DFT results

| crystal | case | theory | remark | mean length of the stretching bonds [Å] |
|---|---|---|---|---|
| amorphous SiO2 with 4.1 OH per nm² | band of the N-C stretch of CH2 bonded to C and N (mixed with the N-C stretch of CH3 bonded to N; one mode per cell) at the reacting site before the step O-H* + (O)2Hf(NEtMe)2* → (O)3Hf(NEtMe)* + HNEtMe (earlier: Hf(NEtMe)4 binds at O-H and loses NEtMe as HNEtMe, then the grafted group loses NEtMe as HNEtMe to another O-H), 1.5 nm² cell | GGA-PBEsol | one small patch, and a learned potential made the glass | 1.460 |
| amorphous Si3N4 surface terminated with 4.3 NH2 and 4.3 NH groups per nm² | band of the N-H stretch of NH bonded to two Si (one mode per cell) at the reacting site before the step N-H* + Hf(NMe2)4 → N-Hf(NMe2)3* + HNMe2, A_cell = 1.2 nm² | rev-vdW-DF2 | one small patch, and a learned potential made the glass | 1.021 |